DFT results

formula & space group & case & functional & remark & principal value of A(⁹⁵Mo) smallest in magnitude [MHz] & ⁹⁵Mo hyperfine A-tensor eigenvalue with the middle absolute value [MHz] & largest-magnitude principal value of the ⁹⁵Mo hyperfine tensor [MHz] & ⁹⁵Mo isotropic HFCC due to spin polarization of the core electrons [MHz] \\
\hline
c-diindium trioxide & - & pair made of interstitial F and a substitutional Mo impurity at the In site (F$_{\mathrm{i}}$–Mo$_{\mathrm{In}}$), charge +1, spin 1/2, on the In site with 6 O at a mean 2.19 Å, about C1 symmetry, nucleus: Mo with 6 O at 1.85 to 2.18 Å and 1 F at 2.07 Å, part of the defect and with the most spin & HSE06 hybrid DFT & transition-metal guests' couplings missed their lab check; the orbital term is left out, and may be large & 61.6 & 66.2 & 169 & 19.4 \\
alpha-aluminum(III) oxide & R-3c & substitutional Mo impurity at the Al site (MoAl), charge -1, spin 1, about C3 symmetry, nucleus: Mo with 6 O at 2.10 to 2.12 Å, part of the defect and with the most spin & HSE06 hybrid DFT & transition-metal guests' couplings missed their lab check; the orbital term is left out, and may be large & 83.8 & 83.8 & 128 & 15.4 \\